With r2SCAN, quasi-harmonic to first order, we obtain for Bi$_2$SrO$_6$ (P$\bar{3}$1m) a r²SCAN linear thermal expansion coefficient α$_c$ at room temperature of 11.3 ppm/°C.

With r2SCAN, quasi-harmonic to first order, we obtain for VMgO$_3$ (Cmcm) a r²SCAN linear thermal expansion coefficient α$_c$ at room temperature of 3.2 ppm/°C.

Calculations on CaAs$_2$O$_6$ (P$\bar{3}$1m) with r2SCAN, quasi-harmonic to first order yield a r²SCAN linear thermal expansion coefficient α$_c$ at room temperature of 8.1 ppm/°C.

Calculations on Y$_2$GeP (Cmcm) with r2SCAN, quasi-harmonic to first order yield a r²SCAN linear thermal expansion coefficient α$_c$ at room temperature of 16.7 ppm/°C.